Simulation summary

Compound, Space group, Case, Functional, Density of states within about 0.4 eV of the Fermi level [states/eV per atom]
orthorhombic V₂Mo₂Ge₃Si₅, "Amm2, No. 38", "Mn incorporated on the vanadium sublattice (next to 3 Ge and 7 Si), 1/6 substitution", HSE12, 0.229